Task: estimate the r2SCAN result for Y3NiZn3Ge2 (space group P-62m).
Answer: degree of elongation of the equilibrium particle shape 1.14, equilibrium crystal shape (ECS) flatness 1, Wulff area fraction of the main facet family 51 %, average surface energy of the equilibrium crystal shape 1.32 J/m^2, E_f of a 5 nm nanoparticle -0.510 eV per atom and ECS sphericity 0.96

Task: estimate the r2SCAN result for lithium ruthenate (space group C2/m).
Answer: formation energy per atom -1.71 eV per atom

Q: What does r2SCAN give for Lu3Ni2Ga4 (20-21) (space group P-6) (no spin)?
A: The surface energy σ is 1.53 J/m^2.

Task: estimate the r2SCAN result for nickel trifluoride (space group R-3).
Answer: density 4.52 g/cc and energy of cohesion 3.77 eV per atom

Task: estimate the HSE06 result for Na2AgP (space group Cmcm).
Answer: theoretical bandgap 1.27 eV

Q: What does r2SCAN give for Nd2ZnPtO6 (space group P2_1/c)?
A: The bulk modulus B0 is 178 GPa.

Q: What does r2SCAN give for CuIn2AsTe2 (space group I-4m2) (remark: no self-trapped carrier was found)?
A: The hole self-trapping energy is 0.00 eV.

Task: estimate the band alignment in G0W0 (on r²SCAN's bands) result for lanthanum zirconate pyrochlore (211) (remark: a learned potential puts a cut that couldn't be used 0.40 J/m² lower).
Answer: E_vac − E_CBM (G_0W_0) 0.76 eV

Task: estimate the PBEsol result for La4Si3 (space group I-43d).
Answer: formation energy per atom -0.65 eV per atom

Task: estimate the r2SCAN result for La3CuGeSe7 (space group P63).
Answer: magnetic moment per atom 0.00 μ_B/atom

Q: What does r2SCAN give for Li24Nb7VO32 (space group R3m)?
A: The magnetic moment per atom is 0.00 μ_B/atom.

Q: What does HSE06 give for CsTeF5 (space group Pbcm)?
A: The theoretical bandgap is 6.92 eV.

Task: estimate the HSE06 result for CaCd3O4 (space group I4/mmm).
Answer: theoretical bandgap 1.49 eV

Q: What does r²SCAN+U give for Ni5ZrO4(BO3)2 (space group Pmc2_1)?
A: The bulk modulus B0 is 169 GPa.

Task: estimate the r2SCAN result for Pd2Te (130) (space group Cmc2_1).
Answer: surface energy σ 0.54 J/m^2

Q: What does G0W0@r²SCAN (with r²SCAN's spin-orbit coupling added) give for Na2HgTe2 (space group Ibam)?
A: The theoretical G0W0+SOC direct band gap is 1.84 eV and the theoretical offset of the smallest direct gap above the band gap in G0W0 with SOC is 0.46 eV.